Simulation summary

Formula	Symmetry	System	Functional	Remark	Result
CSL Σ=3 asymmetric tilt boundary in fcc Al, with (110) of one grain facing (114) of the other and a common [1-10] tilt axis	-	-	PBEsol + Landauer transport	the same calculation in r2SCAN missed its lab check	specific resistance 0.228 fΩ m²; electron reflection coefficient R (mean), (110) side incidence 23.5 %; electron reflection coefficient R (mean), (114) side incidence 27.2 %; areal Landauer conductance 1.110 ×10¹⁵ S/m²
gas-phase dissociative electron attachment e⁻ + Mo(NtBu)2H2 → Mo(NtBu)2H + H⁻	-	-	PBE0-D3(BJ)//ωB97X-D3(BJ)	not checked against measurements	reaction threshold energy from thermochemistry at 0 K 2.38 eV
gas-phase reaction CrO2(OiPr)2 → CrO2(OiPr) + OiPr	-	-	ωB97M(2)//PBE0-D3(BJ)	not checked against measurements	BDE_298 360.4 kJ mol⁻¹
a shorted capacitor of tetragonal (P4mm) KNbO3 (001) between Rh-ended RhAl(001) electrodes	-	17 cation planes thick, ending in KO, CsCl-type RhAl strained to fit the film, abrupt single-domain model, planes counted from the interface that the polarization points away from	r2SCAN+rVV10	not checked against measurements; the electrode is strained by up to 5.6%	out-of-plane component of the cation–anion relative polar displacement for cation layer 7 0.06 Å; out-of-plane component of the cation–anion relative polar displacement for cation layer 8 0.10 Å; out-of-plane component of the cation–anion relative polar displacement for cation layer 9 0.06 Å; out-of-plane component of the cation–anion relative polar displacement for cation layer 10 0.10 Å; out-of-plane component of the cation–anion relative polar displacement for cation layer 11 0.06 Å; out-of-plane component of the cation–anion relative polar displacement for cation layer 12 0.10 Å
amorphous InGaZnO4 with a low mass density of 4.75 g cm⁻³	-	Ga atom (bonded to 4 O; 3.23 Å from the defect) at an O vacancy holding two H (charge 0; as two H on metals; the missing O was bonded to 2 In, 1 Ga and 1 Zn; nearest metals In at 2.0 Å, Ga at 2.3 Å, In at 2.5 Å, Zn at 2.5 Å and Zn at 3.4 Å)	LAK on r2SCAN geometries	such values missed their lab check; a learned potential made the glass	⁷¹Ga QCC (C_Q) 21.2 MHz
the aqueous cleavage of the Si-Br bond of SiH3-Br by HF	-	3 further explicit waters, etchant at 1 mol/L, associative path	PBE0-D3(BJ)/SMD//B3LYP-D4	this method missed its lab check	relative Gibbs energy of the pre-reactive complex (25 °C, separated reactants as zero) 24.1 kJ mol⁻¹; first transition-state Gibbs energy referenced to infinitely separated reactants (silicon–fluorine bond formation and 2 hydrogen transfers, 25 °C) 25.7 kJ mol⁻¹; relative Gibbs energy of the intermediate adduct (25 °C, separated reactants taken as zero) -2.9 kJ mol⁻¹; relative free energy of the product complex (PC) at 25 °C, with the sum of the isolated reactants set to zero -25.0 kJ mol⁻¹
AgPPd5	P4/mmm	-	RPBE + Boltzmann transport	the same calculation in r2SCAN missed its lab check	electron mean free path λ along a at 295 K, from the ρλ product and the phonon-limited resistivity 12.7 nm; λc at 295 K, electron mean free path from (ρλ)_c/ρph,c 10.5 nm; current-weighted electron mean free path along the a axis at 295 K 13.8 nm; λe along c (current-weighted, T = 295 K) 11.6 nm
isolated system of one neutral argon atom and one neutral tantalum atom	-	lowest-lying state found, measured from the free-atom dissociation limit	scalar-relativistic r2SCAN	not checked against measurements; lacks spin-orbit coupling, which matters here	pair interaction energy at an interatomic distance of 2.8 Å 0.172 eV; pair interaction energy at an interatomic distance of 3 Å 0.102 eV; pair interaction energy at an interatomic distance of 3.25 Å 0.052 eV; pair interaction energy at an interatomic distance of 3.5 Å 0.023 eV
NV2	P-31m	Cu on the N site, energetically preferred site among the inequivalent ones	optB86b-vdW on r2SCAN geometries	not checked against measurements	Cu impurity formation energy, referenced to bulk Cu and N2 6.89 eV
wurtzite GaN with 16.7% Sc on the cation sublattice	-	(0001) thin film under +2% biaxial strain, one quasirandom Ga40Sc8N48 supercell	r2SCAN+rVV10	this method missed its lab check	ion-clamped dielectric constant perpendicular to c 5.72; ε∞,∥ 5.80
amorphous In-Zn oxide (In:Zn = 1:2)	-	Zn atom (bonded to 4 O; 3.43 Å from the defect) at interstitial H (charge -1; as H on metal; nearest metals Zn at 1.6 Å, Zn at 1.8 Å, Zn at 2.3 Å, Zn at 3.1 Å and In at 3.3 Å)	r2SCAN meta-GGA	not checked against measurements; a learned potential made the glass; usually not the lowest form at this charge; includes a lasting rearrangement of the glass; without the cell's charged background, about 0.2 eV higher per unit of positive charge; with the core hole its sign may differ	Zn 1s XPS binding energy shift (initial-state approximation) referenced to the mean of all Zn sites in the defect-free film -0.08 eV; initial-state chemical shift of the Zn 1s XPS binding energy from the same atom's defect-free value -0.13 eV
glassy ZrSiO4	-	reaction Si-O + H2O → Si-OH + H-O of one molecule with one Si-O bond, at one 1.67 Å bond picked for a low transition state, with the attacked Si bonded to 4 O, and the leaving O to 1 Si and 2 Zr at angles of 98° and 105° to the bond, with the molecule beside it, before it reacts	r2SCAN+rVV10	a learned potential made the glass; other bonds change too	distance between the attacked Si and the leaving O 1.67 Å; d(Si–O) between the attacked atom and the O from the molecule 3.36 Å; distance between the O of the molecule and the transferred H 0.99 Å; distance of the transferred hydrogen atom from the leaving oxygen atom 2.87 Å
isolated system of one neutral sodium atom and one neutral arsenic atom	-	lowest-lying state found, measured from the free-atom dissociation limit	scalar-relativistic PBE0	not checked against measurements	pair interaction energy at an interatomic distance of 0.2 Å 6956.1 eV; pair interaction energy at an interatomic distance of 0.25 Å 4418.4 eV; pair interaction energy at an interatomic distance of 0.3 Å 2896.1 eV; pair interaction energy at an interatomic distance of 0.35 Å 1964.5 eV; pair interaction energy at an interatomic distance of 0.4 Å 1373.8 eV; pair interaction energy at an interatomic distance of 0.45 Å 989.2 eV
dissociative electron capture by gaseous InH2Br to give InH2⁻ and atomic bromine	-	-	ωB97M-V//ωB97X-D3(BJ)	not checked against measurements	reaction threshold energy from thermochemistry at 0 K 2.26 eV
3C-GaP	-	vanadium on the Ga site, charge q = 0, 2S = 2, n_def = 1×10²⁰ cm⁻³, T = 300 K, BTE-RTA	r2SCAN + T-matrix and Boltzmann transport	this method missed its lab check; leaves out scattering by the defect's spin or reorientation	50% accumulation frequency of the lattice thermal conductivity 1.9 THz; MFP at the 50% point of the phonon thermal conductivity accumulation function 570 nm
aqueous cleavage of the Ga-O bond of Ga(OH)2(H2O)-OIn(OH)2(H2O) (a cluster model of an oxide of In, Ga, Zn or Sn, such as IGZO or ITO) by F⁻	-	3 additional explicit waters, etchant concentration 1 mol/L, via initial coordination of the entering group to the metal	ωB97M-V/SMD//B3LYP-D4	this method missed its lab check; the metal has fewer neighbors than in many solids, so may react far more easily than its film; the metal may hold too few waters; ωB97M-V's barriers on metals are below measured ones; forms with a further bridge, which can be much lower, were left out	gas-phase electronic energy component of the Gibbs free energy of activation at 25 °C 8.6 kJ mol⁻¹; contribution of implicit solvation to the free energy of activation at 25 °C 15.4 kJ mol⁻¹; zero-point correction to the Gibbs free energy barrier at 25 °C -1.4 kJ mol⁻¹; ΔH_therm contribution to ΔG‡(25 °C) -2.6 kJ mol⁻¹; −TΔ‡S (25 °C) 6.0 kJ mol⁻¹
gaseous Nb(CH3O)5	-	partial pressure 10 Pa in 100 Pa of N2	unimolecular rate theory on ωB97M-V//PBE0-D3(BJ)	this method missed its lab check on main-group rates; faster routes may be missing	log₁₀ of the overall single-step unimolecular decomposition rate (s⁻¹) at 100 °C -15.4; log₁₀ of the overall single-step unimolecular decomposition rate (s⁻¹) at 200 °C -7.9; log₁₀ of the overall single-step unimolecular decomposition rate (s⁻¹) at 300 °C -4.1; log₁₀ of the overall single-step unimolecular decomposition rate (s⁻¹) at 400 °C -1.6; temperature where the summed rate of all one-step unimolecular decomposition channels equals 0.01 s⁻¹ 380 °C
organosilicate glass (SiCOH) with one methyl group to three Si (modelled as Si30C10O55H30)	-	reaction Si-O + HCl → Si-Cl + H-O of one molecule with one Si-O bond, at one 1.63 Å bond picked for a low product, with the attacked Si bonded to 3 O and 1 C, and the leaving O to 2 Si at an angle of 151° to the bond	transition-state theory on r2SCAN+rVV10	not checked against measurements; the glass is a bond-switching model; may be several orders of magnitude too high; rough, as the saddle's unstable mode wasn't resolved; no tunnelling or back reaction	decadic logarithm of the rate coefficient in s⁻¹ for a molecule in the site neighbouring the bond at 25 °C -8.4; log10 of the reaction rate per bond in s⁻¹ at 25 °C, in equilibrium with the gas at 1 bar -14.4
diamond (111) slab with every top-layer C capped by a single H	-	band of the antisymmetric C-H stretch of CH3 bonded to Si (6 modes per cell) at the reacting site after the step C-H* + SiMe3(NMe2) → C-SiMe3* + HNMe2, computational cell 0.9 nm² in area	DFT (PBEsol)	not checked against measurements; the product may have lower forms; rough, from few k-points	in-plane IR intensity per cell (x + y) 56 km/mol
outdiffusion of atomic hydrogen at the nickel/silicon-terminated NiSi(111) surface	-	axes b < a < c, the most weakly bound atom of an adsorbed layer of 10.4 H atoms/nm² (8 per cell), with the others left on the surface, from its most stable site 2.15 to 4.3 Å deep to that up to 2.15 Å deep, no tunneling	BEEF-vdW + harmonic transition-state theory on rescaled rev-vdW-DF2 geometries and vibrations	not checked against measurements	log10 k (k in s⁻¹) at 200 °C 8.9; log10 k (k in s⁻¹) at 300 °C 9.6; log10 k (k in s⁻¹) at 400 °C 10.1
Si(100)-(2×1), with one H on each dimer atom, after replacing 1.7 H per nm² by Br	-	1.18 nm² cell	r2SCAN+rVV10	this method missed its lab check on level shifts	Ev of the slab relative to E_vac -5.60 eV; absolute conduction band edge energy of the slab (vacuum scale) -4.18 eV
antipolar orthorhombic (Pbca) HfO2 doped with 9.38 cat.% Zn, charge-compensated by oxygen vacancies on 4.69% of the O sites	-	fully relaxed Hf29Zn3O61 supercell, one special quasi-random structure	r2SCAN meta-GGA	not checked against measurements	shortest pseudocubic lattice parameter 5.024 Å; middle pseudocubic lattice parameter 5.082 Å; length of the longest pseudocubic cell edge 5.181 Å
bare C54-TiSi2(001)	-	tetrakis(ethylmethylamido)hafnium adsorbed, 1.57 nm² cell, gas at 10 Pa	transition-state theory on rev-vdW-DF2//r2SCAN+rVV10	not checked against measurements; includes a rearrangement of the surface; the slab has a lower form	lg θeq for molecular adsorption at 250 °C, with no reactions considered 0.0
monoclinic HfO2	P21/c	300 K, relaxation-time approximation	r2SCAN + Boltzmann transport (3- and 4-phonon and isotope scattering)	the host's anharmonic force constants fit less well than usual	10% accumulation frequency of the lattice thermal conductivity 0.72 THz; 50% accumulation frequency of the lattice thermal conductivity 2.3 THz; 90% accumulation frequency of the lattice thermal conductivity 7.0 THz